formula, symmetry, case, method, remark, isotropic component of the sulfur-33 hyperfine interaction [MHz], ³³S anisotropic hf interaction constant b (A_parallel = a_iso + 2b) [MHz]
bixbyite In2O3, Ia-3, "S on O's site, charge +1, spin 1/2, about C1 symmetry, nucleus: S with 4 In at 2.36 to 2.81 Å and 1 O at 2.38 Å, part of the defect and with the most spin", r2SCAN on HSE06 geometries, this charge is never the stable one; the isotropic part lacks core polarization, 82.3, 42.0
ZnGaInO4, "P2/m, No. 10", "S_O, Ga and Zn ordered in rows, charge +1, spin 1/2, on the O site with 2 Ga and 2 Zn at a mean 2.03 Å, about Cs symmetry, nucleus: S with 2 Ga at 2.25 Å and 2 Zn at 2.27 to 2.46 Å, part of the defect and with the most spin", HSE, this charge is never the stable one; the isotropic part lacks core polarization, 31.3, 62.8